1. greenockite (CdS), (10-10) facet, film thickness 10.7 Å: HSE06@PBE EA 4.3 eV [observed: CdS (P63mc): electron affinity = 4.5 eV]
2. polar orthorhombic ZrO2(100), film thickness 5.3 Å: r2SCAN meta-GGA EA 3.4 eV [observed: ZrO2 (phase not stated): electron affinity = 2.4 eV]
3. wurtzite Si0.5Ge0.5(10-10) (space group P63mc), H-capped slab of thickness 13.6 Å: DFT (PBE) EA 3.6 eV
4. ordered Cd0.5Zn0.5Se(11-20) (space group P3m1), film thickness 4.1 Å: DFT (PBEsol) EA 3.6 eV
5. AlGa2In2As5(11-20) (space group R3m), film thickness 6.2 Å: DFT (PBEsol) EA 4.8 eV
6. AlBN2(010) (space group Cm), film thickness 5.4 Å: DFT (PBEsol) EA 3.0 eV
7. SnO2(0001) (space group P3121), film thickness 6.4 Å: HSE06@PBE EA 6.5 eV [observed: SnO2 (P42/mnm): electron affinity = 4.3 eV]
8. ordered InP0.5As0.5(001) (space group P213), film thickness 7.4 Å: DFT (PBE) (remark: doubtful: the cells may differ in a second way, such as a distortion that only some of them made, so their differences needn't come from the stated change) EA 4.0 eV
9. WMoSe4 (space group Pmma), sheet, 3 layers: HSEsol EA 3.9 eV
10. Sn3MgO4 (space group I4mm), 2D sheet, thickness of 2 layers: DFT-LDA (remark: doubtful) EA 2.9 eV
11. ordered Ge0.5Si0.5O2(010) (space group P21212), film thickness 4.7 Å: MS2 EA 3.9 eV
12. chalcopyrite CuGaSe2 (space group I-42d), (110) surface, 5.9 Å film: DFT (PBE) EA 4.4 eV [observed: CuGaSe2 (I-42d): electron affinity = 4 eV]